DFT results

Within r2SCAN, MoCrAl3Si (P2/c, monoclinic) is found to have a shear modulus of 80 GPa and a Young's modulus of 200 GPa.
Within r2SCAN, LiBaPd (Pnma, orthorhombic) is found to have a density of 5.29 g/cm³, an energy above competing phases of 3 meV/atom, a cohesive energy of 2.97 eV/atom and a states at Fermi level of 0.31 per eV per atom.
Ba2LaYPd4 (P2/c) was studied in r2SCAN, where its computed band gap equals 0.00 eV.
Within HSE06, CuB3O5 (P2_12_12_1, orthorhombic) is found to have a computed least direct gap of 4.01 eV, a density of 3.06 g/cm³ and an energy above competing phases of 70 meV/atom.
Within r2SCAN, a (010)-oriented surface of CaLaMgTaO6 (Pc, monoclinic) is found to have a surface energy of 1.35 J/m².
Within r2SCAN+U, NiAlO(AsO4) (P-1, triclinic) is found to have a lead of parallel spins over the best other order of -4.3 meV per magnetic atom.
A neutral sulfur vacancy (V_S) in Nd2CuInS5 (Pnma, orthorhombic) was studied in r2SCAN (remark: 4f moments left out), where its change of the net moment by a vacancy equals 0.00 μB.
Within r2SCAN, Tm2CrO6 (C2/c) is found to have a shear modulus of 27 GPa and a Young's modulus of 77 GPa.